Simulation summary

With r2SCAN+rVV10, from the optical spectrum, we obtain for Lu2NiSn6 (Cmmm) a plasma frequency of the Drude term of 4.76 eV.
Calculations on rhombohedral Rb4Te (R-3m, No. 166) with r2SCAN, from the optical spectrum yield a plasma frequency of the Drude term of 2.12 eV.
With r2SCAN, from the optical spectrum, we obtain for cubic AuLiSn (F-43m, No. 216) a plasma frequency of the Drude term of 7.24 eV.
Calculations on cubic Nb3Te4 (Pm-3m, No. 221) (wavelength: 633, thickness: 10) with PBEsol, from the optical spectrum yield a plasma frequency of the Drude term of 4.85 eV.
With r2SCAN, from the optical spectrum, we obtain for cubic BLi2Pt3 (P4332, No. 212) a plasma frequency of the Drude term of 3.10 eV.
Calculations on tetragonal Ga2PtZr2 (P4/mbm, No. 127) with r2SCAN, from the optical spectrum yield a plasma frequency of the Drude term of 2.33 eV.
Calculations on tetragonal BaFGeSi (P4/nmm, No. 129) with r2SCAN+rVV10, from the optical spectrum yield a plasma frequency of the Drude term of 4.96 eV.
Calculations on cubic CaMgPb2 (Fm-3m, No. 225) (wavelength: 555, thickness: 10) with PBEsol, from the optical spectrum yield a plasma frequency of the Drude term of 7.72 eV.
With r2SCAN+rVV10, from the optical spectrum, we obtain for KTlC4 (Cmmm) a plasma frequency of the Drude term of 3.83 eV.
With r2SCAN, from the optical spectrum, we obtain for orthorhombic NiSi2Sr (Cmcm, No. 63) a plasma frequency of the Drude term of 4.68 eV.
Calculations on tetragonal AsCuPSc (P4/nmm, No. 129) with r2SCAN+rVV10, from the optical spectrum yield a plasma frequency of the Drude term of 5.18 eV.
With r2SCAN, from the optical spectrum, we obtain for cubic Al3Pt2Si (Pn-3m, No. 224) a plasma frequency of the Drude term of 6.23 eV.
Calculations on SrMg3Tl (P4/nmm) with r2SCAN, from the optical spectrum yield a plasma frequency of the Drude term of 3.50 eV.
With r2SCAN, from the optical spectrum, we obtain for ScTaC2 (R-3m) a plasma frequency of the Drude term of 3.72 eV.
Calculations on cubic Ag2GeLi (Fm-3m, No. 225) with r2SCAN, from the optical spectrum yield a plasma frequency of the Drude term of 6.73 eV.
With r2SCAN+rVV10, from the optical spectrum, we obtain for monoclinic Bi4KLi2Na2 (Cm, No. 8) a plasma frequency of the Drude term of 2.29 eV.